r²SCAN run on Ag2Cl4Pb (#12) finished: mean distance from the Cl site to its first shell of neighbours = 2.692 Å
r²SCAN run on Cl4Cs2O2Os (#12) finished: mean distance from the Cl site to its first shell of neighbours = 2.404 Å
r²SCAN run on Cl2Cs (#12) finished: mean distance from the Cl site to its first shell of neighbours = 2.462 Å
r²SCAN+D3(BJ) run on Cl3HgLi (#12) finished: mean distance from the Cl site to its first shell of neighbours = 2.511 Å
HSE run on BaCl5La (#15) finished: mean distance from the Cl site to its first shell of neighbours = 3.306 Å